DFT results

We ran r²SCAN, for the best-conducting or the mean polarisation on Y2Mo2Si2C [C2/m] (remark: above a zero of ε1 at 0.36 eV that is too damped to count) and found that its lowest plasmon energy for the most conductive or the average polarisation is 17.68 eV.
We ran r²SCAN+rVV10, for the best-conducting or the mean polarisation on YHfNi [Cmcm] (wavelength: 633, thickness: 10) (remark: above a zero of ε1 at 1.33 eV that is too damped to count) and found that its lowest plasmon energy for the most conductive or the average polarisation is 14.33 eV.